DFT results

monoclinic Ca3 S4 Si1 Y2 (C2/m) | DFT-HSE06 | theoretical bandgap energy 0.68 eV
triclinic Bi2 La2 Mg3 Ni1 O24 Sr4 Ta4 (P-1) | DFT-HSE06 | theoretical bandgap energy 4.72 eV